Q: What does DFT (LDA) give for AlVNb2O8 (Cm) (remark: doubtful: it includes the strain energy of another functional's geometry)?
A: The energy of mixing ΔE_mix (reference states: AlNbO4 and VNbO4, both in space group C2/m) is 7.754 meV atom⁻¹.